Simulation summary

| Crystal | Symmetry | System | Functional | Remark | Result |
|---|---|---|---|---|---|
| α-TeO2 | P41212 | P on O's site | DFT (r2SCAN) | - | unpaired electrons (charge +5) 0.0; unpaired electrons (charge +4) 1; unpaired electrons (charge +2) 1; unpaired electrons (charge +1) 0.0; unpaired electrons (charge -1) 0.0 |
| rutile titanium dioxide | - | Ag substitutional on Ti (Ag_Ti) | DFT (r2SCAN) | the spin is unsure | unpaired electrons (charge +1) 0.0; unpaired electrons (charge 0) 1; unpaired electrons (charge -2) 1; unpaired electrons (charge -3) 0.0; local moment on the Ag atom (charge 0, in its PAW sphere) 0.35 μB; local moment on the Ag atom (charge -2, in its PAW sphere) 0.47 μB |